Task: estimate the r2SCAN result for a Ge vacancy near the relaxed Si₀.₂₅Ge₀.₇₅(001)/SiO₂ interface (Si₀.₂₅Ge₀.₇₅ side of interface 2, d = 3.3 Å, NN = 3 Ge + 1 Si) (remark: one site in one model; one charge is only metastable; the defect moves or rebonds away from this site; a nearby site is lower; a lower state of another sort isn't counted; its rebonding leaves an atom further out short of a bond; not converged with the cell's size; the same calculation in HSE06 missed its lab check).
Answer: ε(-2/-4) − E_VBM, Si₀.₂₅Ge₀.₇₅ 0.57 eV